First-principles data

formula & space group & case & functional & result \\
\hline
Al$_{2}$CaBa$_{2}$O$_{6}$ & #166 & temperature: 600 & r2SCAN & lattice thermal conductivity along c at 600 K by the Boltzmann equation in r2SCAN 1.10 W/(m K) \\
HgLi$_{4}$P$_{2}$ & #9 & - & G0W0 from r²SCAN (with r²SCAN's spin-orbit coupling added) & calculated least direct gap by G0W0 with spin-orbit coupling 1.73 eV; calculated excess of the least direct gap over the band gap by G0W0 with spin-orbit coupling 0.05 eV \\
NiAs-type MgS & P63/mmc & temperature: 300, grain: 20 & Boltzmann equation in r²SCAN+rVV10 & mean lattice thermal conductivity at 300 K by the Boltzmann equation in r2SCAN 10.31 W/(m K); lattice thermal conductivity in its worst direction at 300 K by the Boltzmann equation in r2SCAN 9.78 W/(m K); ratio of the best direction's lattice thermal conductivity to the worst's at 300 K by the Boltzmann equation in r2SCAN 1.16; mean width of the phonons, as a share of their frequency, at 300 K by the Boltzmann equation in r2SCAN 1.45 %; share of the lattice thermal conductivity that is tunnelling between modes at 300 K by the Boltzmann equation in r2SCAN 2.44 %; mean lattice thermal conductivity in r2SCAN with dispersion forces at 300 K in grains of 20 nm 5.8 W/(m K) \\
Cs6Rb2Pd & Fm-3m & - & r²SCAN+rVV10 & calculated band gap 0.00 eV \\
PaRhGe & Pnma & - & r2SCAN & net magnetic moment 0.00 μB per atom \\
Bi$_{2}$Ge$_{4}$Se$_{7}$ & #166 & - & r²SCAN+D4 & shear modulus 18 GPa; Young's modulus 45 GPa \\
In$_{2}$HgTe$_{4}$ & #111 & temperature: 300 & r²SCAN+rVV10 & lattice thermal conductivity in its best direction at 300 K by the Boltzmann equation in r2SCAN 1.88 W/(m K); mean lattice thermal conductivity with one isotope of each element at 300 K by the Boltzmann equation in r2SCAN 1.74 W/(m K); share of the heat-carrying phonons' scattering that is by four-phonon collisions at 300 K by the Boltzmann equation in r2SCAN 22.5 %; free path beyond which half of the heat is carried at 300 K by the Boltzmann equation in r2SCAN 28.0 nm; lattice thermal conductivity along a at 300 K by the Boltzmann equation in r2SCAN 1.88 W/(m K); lattice thermal conductivity along b at 300 K by the Boltzmann equation in r2SCAN 1.88 W/(m K) \\
Al$_{4}$HfC$_{4}$ & #164 & - & r2SCAN & density 5.29 g/cm³; energy above competing phases 12 meV/atom; cohesive energy 6.09 eV/atom; states at Fermi level 0.12 per eV per atom \\